First-principles data

Ba2NiIr (space group R3m) | r2SCAN+rVV10 | NN Ni–Ir separation 2.45 angstrom | NN Ba–Ni separation 3.19 angstrom | NN Ba–Ir separation 3.20 angstrom